Calculated properties

Crystal & Space group & Case & Method & Work function Φ [eV] \\
\hline
Yb3SiO & #62 & (0 2 1) facet & r²SCAN+rVV10 & 3.3 \\
CsNaPd4As4 & C2/m & (001) surface & r²SCAN & 0.8 \\